Calculated properties

DFT-PBEsol run on SrCP2 [R-3m, #166] (remark: without LO-TO splitting) finished: ω_max(Γ) = 1278 1/cm
DFT-PBEsol run on CdCs2GeS4 [I-4, #82] (remark: without LO-TO splitting) finished: ω_max(Γ) = 370 1/cm
SevenNet-0 (machine-learned potential) run on PdNiCo2Zr2 [C2/m, #12] (remark: without LO-TO splitting) finished: ω_max(Γ) = 290 1/cm
DFT (LDA) run on Nb2Li2Se3S [P3m1, #156] (remark: without LO-TO splitting) finished: ω_max(Γ) = 425 1/cm
MACE-MPA-0 (machine-learned potential) run on WSiO4 [I41md, #109], keeping the RuWO4 lattice (remark: without LO-TO splitting) finished: ω_max(Γ) = 672 1/cm
DFT (LDA) run on BiCu3S4 [P-43m, #215] (remark: without LO-TO splitting) finished: ω_max(Γ) = 306 1/cm
HISS run on Zr2Hf2O [P-3m1, #164] (remark: without LO-TO splitting) finished: ω_max(Γ) = 438 1/cm
PET-OMat-S (machine-learned potential) run on PdPt3 [Pm-3m, #221], keeping the Pt3Ag lattice (remark: without LO-TO splitting) finished: ω_max(Γ) = 180 1/cm
DFT-PBEsol run on Zn4BeS4Te [R3m, #160], [11-20] axis strained by -3.6%, remaining dimensions unchanged (remark: without LO-TO splitting) finished: ω_max(Γ) = 598 1/cm
DFT-PBEsol run on PdTe2 [P-3m1, #164], [0001] axis strained by -2.25%, remaining dimensions unchanged (remark: without LO-TO splitting) finished: ω_max(Γ) = 188 1/cm
PET-OMAD-S (machine-learned potential) run on VNb2 [I4/mmm] (remark: without LO-TO splitting) finished: ω_max(Γ) = 186 1/cm
r2SCAN+D4 run on CaCsP [P4/nmm, #129], under biaxial strain of +1% in the (001) plane, other dimensions fixed (remark: without LO-TO splitting) finished: ω_max(Γ) = 240 1/cm
DFT-r2SCAN run on CuRbS [I4/mmm, #139] (remark: without LO-TO splitting) finished: ω_max(Γ) = 414 1/cm
N12 run on ZnPd3Ag2 [P4/mmm, #123] (remark: without LO-TO splitting) finished: ω_max(Γ) = 214 1/cm
DFT-HSE06 run on IrMn2Ge [P4/mmm, #123] (remark: without LO-TO splitting) finished: ω_max(Γ) = 279 1/cm
SOGGA run on MnCo [Pmma], at 4 GPa (remark: without LO-TO splitting) finished: ω_max(Γ) = 340 1/cm